When Ta2WS6 (space group Cm) is calculated with DFT-r2SCAN, the net spin moment is 0.00 μB/atom.
When Zr7Te6 (space group Immm) is calculated with r2SCAN+rVV10, the net spin moment is 0.00 μB/atom.